Calculations on a monoclinic Sr2Ag2In(010) slab (No. 15) (9.1 Å film) with r²SCAN yield a workfunction of 2.95 eV. With r²SCAN, we obtain for an orthorhombic Pt3In2Sb(010) slab (No. 63) (10.6 Å film) a workfunction of 4.36 eV. Calculations on a monoclinic ordered CaGa1.5Al0.5(010) slab (No. 8) (9.0 Å film) with OFR2 yield a workfunction of 3.71 eV. With HSE, we obtain for an orthorhombic SnSi3CGe3(010) slab (No. 38) (20.6 Å film) a workfunction of 4.64 eV. Calculations on a rhombohedral SrCa2Zn2Ga2(11-20) slab (No. 166) (11.2 Å film) with GGA-PBEsol yield a workfunction of 3.38 eV. Calculations on a monoclinic Nb6CP2(110) slab (No. 12) (12.7 Å film) with HSEsol yield a workfunction of 3.68 eV. With r²SCAN, we obtain for a tetragonal NiAg2Zn5(100) slab (No. 139) (8.0 Å film) a workfunction of 4.22 eV. Calculations on a hexagonal FeNi2(10-10) slab (No. 189) (5.9 Å film) with GGA-PBEsol yield a workfunction of 4.93 eV. With HSE, we obtain for Cu substituting for Hg in a sheet of CdHgTe2 (1 in 8) (remark: doubtful) a workfunction of 5.20 eV. With GGA-PBEsol, we obtain for the (10-10) surface of Zr2Sn (P63/mmc) (8.7 Å film) a workfunction of 4.00 eV. With GGA-PBEsol, we obtain for an orthorhombic BaSrCdPBi(010) slab (No. 36) (17.0 Å film) (remark: doubtful) a workfunction of 2.30 eV. With v2-sregTM, we obtain for a tetragonal TiNi5Cu2(100) slab (No. 139) (5.4 Å film) a workfunction of 4.84 eV.